LDA (VWN) gives Fe9NiPtPd in Pm a calculated band gap of 0.00 eV.
DFT (PBE) predicts that Na3ScI6 in Fm-3m (at 6 GPa) has a calculated band gap of 2.02 eV.
MS2 gives NaLaHf2O6 in I-42m a calculated band gap of 4.30 eV.
optB86b-vdW gives Mg5Zn2O7 in C2/m a calculated band gap of 2.83 eV.
DFT (r2SCAN) predicts that CrNbN2 in R-3m (at 5 GPa) (remark: doubtful: it relaxed to a cell whose proportions differ from the given one's by over 8%) has a calculated band gap of 0.00 eV.
DFT (PBEsol) gives SnGeSb2Te5 in P1 (P1 atomic arrangement with 44% mixed pairs) a calculated band gap of 0.00 eV.
rev-vdW-DF2 predicts that PtPdTe2S2 in Pm has a calculated band gap of 0.00 eV.
PBE+D3(BJ) predicts that In2SbI in P63mc (biaxially strained by -1% in the (0001) plane) has a calculated band gap of 0.35 eV.
DFT (PBEsol) predicts that In6P3As2Sb in P-4m2 (+3% [100]/[001] shear strain) (remark: doubtful: the gap is so narrow that the bands may be crossed or inverted) has a calculated band gap of 0.02 eV.
DFT (PBEsol) gives GaAsP2Se6 in P21 (biaxially strained by +1% in the (100) plane) a calculated band gap of 0.47 eV.
PBE0@PBE gives SrO in P63/mmc (initialized in the P63/mmc phase) a calculated band gap of 5.49 eV. As measured, SrO (Fm-3m) has a band gap of 5.8 eV.
PBE0@PBE gives Li8HfO6 in R-3 (under biaxial strain of +2.4% in the (11-20) plane, other dimensions fixed) a calculated band gap of 7.74 eV.
HSE06@PBE predicts that InGa3Se4 in P3m1 has a calculated band gap of 1.37 eV.
PW91 predicts that Co3PdGeSi3 in R3 has a calculated band gap of 0.00 eV.
TPSS gives SnHfSi2O8 in Pm a calculated band gap of 2.52 eV.
DFT (PBE) predicts that In2GaAl3As6 in Cm (+2% biaxial strain in the (010) plane, other dimensions held) has a calculated band gap of 0.18 eV.